Simulation summary

Crystal; System; Method; Remark; Spin-up minus spin-down s-electron count in the atomic PAW sphere [electrons]; p-orbital spin population in the atom's PAW sphere [electrons]; l = 2 spin population in the atom's PAW augmentation sphere [electrons]
InGaZnO4 (amorphous, quench rate = 3 K/ps); "In atom (neighbours O at 2.00, 2.01, 2.11, 2.35 and 2.58 Å; nearest metal In at 3.36 Å; 4.61 Å from the defect) at an O vacancy (charge +1; the missing O was bonded to 3 Ga; nearest metals Ga at 1.9 Å, Ga at 1.9 Å, Ga at 2.2 Å, Ga at 2.9 Å and Zn at 3.4 Å)"; LAK on r2SCAN geometries; "a learned potential made the glass; this form is never the stable one in HSE06"; -0.001; -0.001; 0.000